| formula | space group | case | method | remark | result |
|---|---|---|---|---|---|
| Nb2S3Te | - | sheet | DFT (LDA) | - | density of states within about 0.2 eV of the Fermi energy 0.877 states/eV per atom |
| Li2AuSb | F-43m | - | LAK | - | density of states within about 0.2 eV of the Fermi energy 0.063 states/eV per atom |
| Lu6In2O | Fm-3m, cubic | - | DFT-r2SCAN | - | density of states within about 0.2 eV of the Fermi energy 0.891 states/eV per atom |
| Ag2IrBr6 | R-3, rhombohedral | - | r2SCAN+D3(BJ) | - | density of states within about 0.2 eV of the Fermi energy 0.991 states/eV per atom; Voigt–Reuss–Hill shear modulus 8.39 GPa; modulus of elasticity (Hill average) 22.48 GPa; C11 49.78 GPa; C12 30.85 GPa; C13 12.03 GPa |
| PtSeTe | - | sheet | rev-vdW-DF2 | doubtful: two programs disagree under rev-vdW-DF2 | density of states within about 0.2 eV of the Fermi energy 0.390 states/eV per atom |
| Zr3ReAl3Si2 | P-62m, hexagonal | +3% axial strain along [0001] at fixed cross-section | vdW-DF3-opt2 | - | density of states within about 0.2 eV of the Fermi energy 0.564 states/eV per atom |
| RhCo3P | Pm-3m | - | DFT (LDA) | - | density of states within about 0.2 eV of the Fermi energy 1.738 states/eV per atom; spin polarization near the Fermi level -61.15 %; largest atomic spin magnetic moment 1.278 μB |
| Ti3S4Se2 | P3m1, trigonal | with the lattice vectors of W3S4Se2 | vdW-DF2 | - | density of states within about 0.2 eV of the Fermi energy 0.327 states/eV per atom |